amorphous Si3N4 with 4.3 NH2 and 4.3 NH per nm², reaction [C6H4N3]* + Hf(NMe2)4 → NMe2* + [C6H4N3]Hf(NMe2)3 (Hf(NMe2)4 = tetrakis(dimethylamido)hafnium) at a full inhibitor layer of benzotriazole (bound by benzotriazole + NH2* → C6H4N3* + NH3; 3.4 per nm²), less one molecule per cell,, 1.16 nm² cell; optB88-vdW//r2SCAN+rVV10 (remark: not checked against measurements; from a constrained structure, not a true saddle; its edge-sharing tetrahedra may be unusually reactive; one patch of a glass that a learned potential made; the slab has a lower form; the top may be a constrained point on the way into the layer); transition-state energy (relative to the separated reactants): 0.45 eV
[Zn(NH2OH)(OH)(H2O)4]⁺ cation in water, octahedral, singlet, ligand bound by 1 amine N, protonated at O on N; ligand, in any protonation state: hydroxylamine; B3LYP-D4/C-PCM with no outer waters; O-H bond length of the most positive H: 0.971 Å; zero-point energy: 399.1 kJ/mol; coordination number of Zn: 6